Simulation summary

ScMgBi2 in R3m | r2SCAN+rVV10 | absorption cross section per particle volume (C_abs/V) for a small sphere immersed in water, 400 to 700 nm 14 μm²/μm³ | absorption cross section per particle volume (C_abs/V) for a small sphere immersed in water, 700 to 1350 nm 6.7 μm²/μm³
BaAg2Bi2 in P21/m | r2SCAN+rVV10 | absorption cross section per particle volume (C_abs/V) for a small sphere immersed in water, 400 to 700 nm 14 μm²/μm³ | absorption cross section per particle volume (C_abs/V) for a small sphere immersed in water, 700 to 1350 nm 8.5 μm²/μm³
Sr3Au2In7 in R-3m | r2SCAN | absorption cross section per particle volume (C_abs/V) for a small sphere immersed in water, 400 to 700 nm 18 μm²/μm³ | absorption cross section per particle volume (C_abs/V) for a small sphere immersed in water, 700 to 1350 nm 3.9 μm²/μm³
Y7Rh2Se2 in Imm2 | r2SCAN | absorption cross section per particle volume (C_abs/V) for a small sphere immersed in water, 400 to 700 nm 19 μm²/μm³ | absorption cross section per particle volume (C_abs/V) for a small sphere immersed in water, 700 to 1350 nm 6.8 μm²/μm³
Heusler Ru2MnGa in Fm-3m | r2SCAN | absorption cross section per particle volume (C_abs/V) for a small sphere immersed in water, 400 to 700 nm 9.3 μm²/μm³ | absorption cross section per particle volume (C_abs/V) for a small sphere immersed in water, 700 to 1350 nm 3.2 μm²/μm³
La2MgRh2 in P4/mbm | r2SCAN | absorption cross section per particle volume (C_abs/V) for a small sphere immersed in water, 400 to 700 nm 15 μm²/μm³ | absorption cross section per particle volume (C_abs/V) for a small sphere immersed in water, 700 to 1350 nm 4.0 μm²/μm³
CrRh5Cu2 in I4/mmm | r2SCAN | absorption cross section per particle volume (C_abs/V) for a small sphere immersed in water, 400 to 700 nm 9.1 μm²/μm³ | absorption cross section per particle volume (C_abs/V) for a small sphere immersed in water, 700 to 1350 nm 2.3 μm²/μm³
RuPdAl2 in P4/mmm | r2SCAN | absorption cross section per particle volume (C_abs/V) for a small sphere immersed in water, 400 to 700 nm 18 μm²/μm³ | absorption cross section per particle volume (C_abs/V) for a small sphere immersed in water, 700 to 1350 nm 6.6 μm²/μm³